Calculated properties

With r2SCAN-L, we obtain for the As1 Sn3 Te2(110) surface [#139] (12.1 Å slab) a calculated band gap of 0.0 eV.
Calculations on the Al2 Fe1 Mn1(110) surface [#225] (8.2 Å slab) with HSE06 yield a magnetization M of 1.5 Bohr magnetons per atom.
Calculations on the Cu1 Ni3 Sb1 Sn2(010) surface [#8] (9.9 Å slab) with HSE06 yield a near-Fermi-level density of states (DOS, window half-width ≈ 0.2 eV) of 0.407 states/eV per atom.
Calculations on ordered HfTe1.5Se1.5 [#6] with rVV10 yield a ρ of 7.416 g/cm³, an average distance from each atom to its closest neighbor of 2.759 angstrom, an a of 5.706 angstrom, a length of lattice vector b of 3.839 angstrom, a unit cell dimension c of 10.01 angstrom and an interaxial angle β in the conventional cell of 94.54 degrees.
Calculations on a neutral C vacancy (next to 3 Hf and 3 Zr) in Hf2ZrC3 [C2/m] (24-atom cell, from the pure elements) with PBEsol yield a formation enthalpy of 1.4 eV.
With PBEsol, we obtain for Zr4Sb2AsP [P-3m1] a near-Fermi-level density of states (DOS, window half-width ≈ 0.2 eV) of 0.248 states/eV per atom, an arithmetic mean of the Voigt and Reuss shear moduli of 67.83 GPa, a Young's modulus E in the Hill approximation of 171.4 GPa, a c11 of 175.6 GPa, a c12 of 80.43 GPa and a c13 of 96.35 GPa.
Calculations on the Mg1 Zr1(001) surface [#129] (9.5 Å slab) with EAM (force field) yield a specific surface energy of 0.5 J/m2.
Calculations on an Ag(Ni) center (site 5 of 5) in Co2 Ni5 Pd7 [#156] (6.67% Ag doping) with r2SCAN yield a near-Fermi-level density of states (DOS, window half-width ≈ 0.4 eV) of 1.028 states/eV per atom, a spin polarization around the Fermi energy of -63.83 %, a net μ_spin per cell of 30.08 μB and a highest spin magnetic moment among all atomic sites of 2.214 μB.
Calculations on a Cl(i)^0 center in Cl6 Mo1 Na1 [#148] (32-atom host supercell) with PBEsol+SOC yield a near-Fermi-level density of states (DOS, window half-width ≈ 0.4 eV) of 0.455 states/eV per atom, a net μ_spin per cell of 2.977 μB, a highest spin magnetic moment among all atomic sites of 0.853 μB and a maximum absolute local orbital moment of 0.170 μB.
Calculations on the C1 O2 Zr6(10-10) surface [#162] (9.7 Å slab) with HSE06 (remark: doubtful: it includes the strain energy of another functional's geometry) yield a specific surface energy of 1.6 J/m2.
Calculations on a Cd(Co) center in Heusler Co2FeSi (1 of 16 replaced) with HSE06 yield a near-Fermi-level density of states (DOS, window half-width ≈ 0.4 eV) of 0.158 states/eV per atom, a spin polarization around the Fermi energy of 22.66 %, a net μ_spin per cell of 50.92 μB and a highest spin magnetic moment among all atomic sites of 3.408 μB.
With r2SCAN, we obtain for Sn substituting for Si (4-fold site) in Mo2CoNiSi2 [R3m] (1 in 8) an a of 3.896 angstrom, a unit cell dimension c of 19.82 angstrom, a ⟨d⟩ from the doped site to its 4 NNs of 2.510 angstrom and a change in average atomic volume of 2.705 %.
Calculations on a V(In)^0 center (next to 2 As, 1 P and 1 Sb) in ordered InP0.125As0.75Sb0.125 [#25] (32-atom cell, μ_i = μ_i(pure element)) with r2SCAN (remark: doubtful) yield a formation enthalpy of 2.9 eV.
Calculations on a Hf(Nb) center (site 1 of 2) in Nb1 Rh1 [#10] (1 of 12 replaced) with r2SCAN (remark: doubtful: the cells may differ in a second way, such as a distortion that only some of them made, so their differences needn't come from the stated change) yield a near-Fermi-level density of states (DOS, window half-width ≈ 0.4 eV) of 0.785 states/eV per atom.
Calculations on a N(O) center (2-fold site) in clinopyroxene NaInGe2O6 (1 of 24 replaced) with HSE06 yield a calculated maximum bandgap in the neighbourhood of the Fermi energy of 3.042 eV, a calculated HOMO-LUMO gap of 3.042 eV and a net μ_spin per cell of 1 μB.
Calculations on MgSc2Sn [P4/mmm] with OFR2 yield a near-Fermi-level density of states (DOS, window half-width ≈ 0.4 eV) of 0.942 states/eV per atom.